Computed values

HSE06@PBE gives In₃AlGa₂P₃As₃ (#8) a theoretical smallest direct gap of 0.943 eV.

LDA gives the (11-20) surface of Al5P4As (R3m) (3.9 Å film) a theoretical smallest direct gap of 2.214 eV.

HSEsol gives the (101̄0) facet of lonsdaleite (carbon) (#194) (H-terminated 10.8 Å slab) a theoretical band gap of 2.8 eV. In the lab, bulk C (phase not stated) shows a band gap of 5.2 eV.

r2SCAN+D4 predicts that P_Se (site 1 of 4) in In₃GaSe₄ (#156) (1 out of 16) (remark: doubtful: the moment doesn't fit the electron count, so bands are partly filled on this k-mesh) has a net spin moment of the cell of 0.556 μB and a largest spin moment on one atom of 0.079 μB.

HSE06@PBE predicts that the (112̄0) MgCdZnTe₃ surface (#156) (6.8 Å slab) has a theoretical band gap of 2.5 eV.

LDA gives V_Se (q = 0) in W₂S₃Se (#156) (relative to the pure elements, supercell of 24 atoms) (remark: doubtful: it includes the strain energy of another functional's geometry) a formation energy of 2.8 eV.

PBEsol predicts that the (001) γ-TaNO surface (6.4 Å slab) has a surface energy of 1.3 J/m2.

MACE-MPA-0 (machine-learned potential) gives TiPdSi₂ (#26) a lowest optical phonon at the zone centre (negative if imaginary) of 47.81 cm⁻¹.